First-principles data

Task: estimate the PET-MAD-S 1.6 (machine-learned potential) result for cubic Ta7In intermetallic [Fm-3m].
Answer: enthalpy of formation 0.14 eV/atom

Task: estimate the MACE-MPA-0 (machine-learned potential) result for InFeB2O6 [R-3] (-2% uniaxial strain along [11-20]) (remark: not the ground state).
Answer: volume 10.0 A^3/atom

Q: What does r²SCAN give for cubic Pt3Cd intermetallic [Pm-3m] (remark: doubtful)?
A: The density of states N(E) averaged over approximately E_F ± 0.2 eV is 0.940 states/eV per atom and the average Fermi velocity is 4.201 10⁵ m/s.

Q: What does PBEsol give for orthorhombic ZrRuAuZn intermetallic [Pmmm]?
A: The lowest zone-centre optic mode frequency (negative when imaginary) is 106.8 cm⁻¹, the electron-phonon coupling parameter is 0.377 and the electron mean free path at 300 K is 6.918 nm.